Simulation summary

AlI2 on the Al-terminated (10-11) surface of Ni2Al3
functional: rev-vdW-DF2
remark: some starts fell apart, so it may be short-lived
nearest-neighbour distance from adsorbate Al to surface Al: 2.62 Å
shortest interfacial I–Al bond, adsorbate I to surface Al: 2.78 Å
longest aluminum-iodine bond length in the adsorbate: 2.79 Å

Al(CH3CH(CH2)CH3)(EtCp) adsorbed on Al-terminated NiAl(100)
functional: rev-vdW-DF2
remark: an adsorbate's ring lies on the surface, and has nearly left its metal; some starts fell apart, so it may be short-lived
nearest-neighbour distance from adsorbate Al to surface Al: 2.70 Å
shortest interfacial C–Al bond, adsorbate C to surface Al: 2.02 Å
longest aluminum-carbon bond length in the adsorbate: 2.03 Å
longest carbon-carbon bond length in the adsorbate: 1.57 Å

AlH(CH3) coadsorbed with a pre-existing acetylacetonate adlayer (2.5 acac per nm²) on an Al/Sc-terminated Al3Sc(111) slab, 2.03 nm² cell, acac: acetylacetonate
functional: rev-vdW-DF2
nearest-neighbour distance from adsorbate Al to surface Al: 2.76 Å
shortest interfacial Al–Sc bond, adsorbate Al to surface Sc: 2.94 Å
shortest interfacial H–Sc bond, adsorbate H to surface Sc: 2.07 Å
intra-adsorbate Al–C bond length: 1.98 Å
intra-adsorbate C–H bond length: 1.10 Å
intra-adsorbate Al–H bond length: 1.69 Å

AlCl3 adsorbed on Al-terminated Al3Ta(110) precovered with 8.6 Cl per nm², 1.4 nm² cell
functional: rev-vdW-DF2
remark: the surface itself rearranges; the layer rearranges into a higher form than its reference, and a lower one may exist; an adsorbed state may be short-lived; the layer has a lower arrangement that the search missed; may include a further rebuilding of the surface
nearest-neighbour distance from adsorbate Al to surface Al: 2.65 Å
shortest interfacial Cl–Al bond, adsorbate Cl to surface Al: 2.35 Å
longest aluminum-chlorine bond length in the adsorbate: 2.32 Å